Computed values

Q: What does r²SCAN+rVV10 give for Rb6HCl2F3 (C2/m)?
A: The conduction-band effective mass is 1.30 m_0.

Q: What does r²SCAN give for Rb2(H6TeO6)(SO4) (#14)?
A: The conduction-band effective mass is 0.92 m_0.

Task: estimate the r²SCAN result for Mg14NiGa (#38).
Answer: ratio of absorption cross-section to particle volume for a small sphere suspended in water at wavelengths of 400 to 700 nm 6.3 μm²/μm³ and ratio of absorption cross-section to particle volume for a small sphere suspended in water at wavelengths of 700 to 1350 nm 1.8 μm²/μm³

Q: What does r²SCAN give for TaV5Mo6 (#71)?
A: The imaginary part of the interband dielectric function at 3 eV is 23 and the imaginary part of the interband dielectric function at 5 eV is 17.

Task: estimate the r²SCAN result for CaMn2P2 (#164).
Answer: shear modulus 46.5 GPa, Young's modulus of elasticity 113 GPa, Poisson's ratio (μ) 0.21, calculated density 3.62 g/cm3, modulus of hydrostatic compression 64.5 GPa and elastic anisotropy index Aᵁ 0.11

Task: estimate the r²SCAN result for La3Co2Sn4 (#12).
Answer: atomic volume 25.9 Å³/atom

Task: estimate the r²SCAN result for Ag2Pt3O8 (#12).
Answer: calculated band gap of the insulating spin channel 1.84 eV

Task: estimate the r²SCAN result for B2 cesium auride.
Answer: conduction-band effective mass 0.27 m_0

Task: estimate the r²SCAN result for CaAlOsO6 (#163).
Answer: mean combined spin moment of each Os atom and the polarization it induces 0.99 μB

Q: What does r²SCAN+rVV10 shifted to the HSE06 gap give for SrAg2CuCl6 (#1)?
A: The 589 nm refractive index along an indicatrix axis inclined at 29° to a is 0.53, the index of refraction at 589 nm for light polarized 16° from the c-axis is 1.67 and the index of refraction at 589 nm along a principal axis tilted 54° from b is 1.85.

Q: What does r²SCAN+U give for Li3Cu4CoO8 (#12)?
A: The atomic volume is 8.9 Å³/atom.

Q: What does r²SCAN give for Li2Sm2Ge3 (#63)?
A: The ρλ product along the least favorable axis is 117 ×10⁻¹⁶ Ω m².